Simulation summary

According to r2SCAN, with independent particles, 3R-TaS2 (R3m) has a film's extinction coefficient k at 365 nm of 0.87 and a film's refractive index n at 365 nm of 3.44.
At the PBEsol level, Ta<sub>2</sub>VW<sub>2</sub>C<sub>2</sub> (I4/mmm, no. 139) shows a magnetic moment of 0.00 μB/atom.
At the r²SCAN level, MgNbN<sub>2</sub> (P6<sub>3</sub>/mmc, no. 194) shows a volume of 10.4 Å³/atom.
According to r²SCAN, Y<sub>8</sub>ZnHf<sub>7</sub>N<sub>16</sub> (R-3m, no. 166) has a contrast of the reflectance between polarisations at 633 nm of 8 points and a redness a* less yellowness b* of 33.
According to r²SCAN, Al2Ta6O11 (P-3m1) has a density of 9.86 g/cm³, an energy above competing phases of -9 meV/atom and a cohesive energy of 7.26 eV/atom.
According to r2SCAN+rVV10, Ba7O6 (P-3m1) has a magnetic moment of 0.00 μB/atom.
At the r2SCAN+rVV10 level, ordered Hg<sub>0.25</sub>Zn<sub>0.75</sub>Te (Pmn2<sub>1</sub>, no. 31) shows a volume of 29.6 Å³/atom.
At the r2SCAN+U level, Cu<sub>2</sub>Ta<sub>4</sub>O<sub>11</sub> (C2/c, no. 15) shows a volume of 12.3 Å³/atom.
At the HSE06 level, Y<sub>2</sub>WO<sub>6</sub> (P2<sub>1</sub>2<sub>1</sub>2<sub>1</sub>, no. 19) shows a formation energy of -3.13 eV/atom. Experiment gives Y2WO6 (P2/c) a formation enthalpy of -2929 kJ/mol.
At the r²SCAN level, MgGa<sub>2</sub>GeN<sub>4</sub> (I-4, no. 82) shows a bulk modulus of 182 GPa.
According to r²SCAN, MgHfNi<sub>4</sub> (F-43m, no. 216) has a bulk modulus of 172 GPa.
According to r²SCAN, BeV<sub>4</sub>Se<sub>7</sub>S (R3m, no. 160) has a formation energy of -0.97 eV/atom.
According to r²SCAN, Cs<sub>3</sub>Bi<sub>2</sub>V<sub>3</sub>O<sub>12</sub> (Cc, no. 9) (temperature: 300) has a lattice thermal conductivity in its best direction at 300 K by the Boltzmann equation in r2SCAN of 0.83 W/(m K), a mean lattice thermal conductivity with one isotope of each element at 300 K by the Boltzmann equation in r2SCAN of 0.66 W/(m K), a share of the heat-carrying phonons' scattering that is by four-phonon collisions at 300 K by the Boltzmann equation in r2SCAN of 20.4 %, a free path beyond which half of the heat is carried at 300 K by the Boltzmann equation in r2SCAN of 5.7 nm, a lattice thermal conductivity along a at 300 K by the Boltzmann equation in r2SCAN of 0.55 W/(m K) and a lattice thermal conductivity along b at 300 K by the Boltzmann equation in r2SCAN of 0.61 W/(m K).
According to HSE06, ZnInNS (P3m1, no. 156) has a complexity factor of the electrons in HSE06 of 0.9, an electron mass in HSE06, in the lightest direction of 0.12 mₑ, an electron mass in HSE06, in the heaviest direction of 0.13 mₑ, an assured complexity factor of the electrons in HSE06 of 0.9, an assured density-of-states mass of the electrons in HSE06 of 0.12 mₑ and a least vertical distance from the electrons' band to the next, near its edge, in HSE06, up to 5 eV of 3.99 eV.
According to r2SCAN+U, NiPdO<sub>3</sub> (P2<sub>1</sub>/c, no. 14) has a largest atomic moment of 1.63 μB, a magnetisation of 0.00 T and a lead of parallel spins over the best other order of -4.2 meV per magnetic atom.
At the r²SCAN level, Hf<sub>2</sub>SeS<sub>2</sub> (P3m1, no. 156) shows a ratio of the second-greatest to the greatest of the three principal plasma energies of 1, a share of sunlight that a flat surface absorbs of 52 %, a transmittance of daylight through a film 10 nm thick of 30 %, a plasmonic quality −ε1/ε2 at 633 nm of 0.00, a reflectance at 633 nm of 35 % and a contrast of the reflectance between polarisations at 633 nm of 23 points.
According to r²SCAN, the (102) surface of Nb<sub>3</sub>W (Pmma, no. 51) has a surface energy of 2.82 J/m2.
At the PBEsol level, La4Ir6O19 (I23) (remark: the magnetic order is undecided) shows a magnetic moment of 0.02 μB/atom.
At the phonons at Γ and the response to a field (r2SCAN) level, Tl2ZnSiTe4 (I-42m) (temperature: 600, bands: hse06, carriers: holes, doping: 19) shows a static permittivity, as AMSET was given it of 32.4 and a polar phonon's effective energy of 8 meV.
According to r2SCAN+U, Pt<sub>2</sub>VO<sub>6</sub> (C2/m, no. 12) has a calculated band gap of 0.80 eV.
According to ensemble Monte Carlo (on r2SCAN's valleys corrected by HSE06), SiS<sub>2</sub> (P4<sub>2</sub>/nmc, no. 137) (bands: hse06, direction: fastest, kelvin: 300, field: 20, length: 50) has a maximum drift velocity of electrons of 1.84 10⁷ cm/s, a field at which electrons reach 90% of their maximum velocity of 140 kV/cm, a field at the electrons' peak velocity of 200 kV/cm, a fall of the electrons' velocity between the field of its maximum and twice that field of 20 %, a drift velocity of electrons at 20 kV/cm of 0.50 10⁷ cm/s and a mean energy of electrons at 20 kV/cm of 0.044 eV.
According to r²SCAN, ordered Cd<sub>0.375</sub>Zn<sub>0.625</sub>Br<sub>2</sub> (C2, no. 5) has a shear modulus of 4 GPa and a Young's modulus of 11 GPa.
At the r²SCAN level, Na4Ga3Ti3O12Cl (P-43n) shows a formation energy of -2.54 eV/atom.
According to r2SCANh, LiAlTiO<sub>4</sub> (Imma, no. 74) has a calculated least direct gap of 4.05 eV, a density of 3.57 g/cm³ and an energy above competing phases of 40 meV/atom.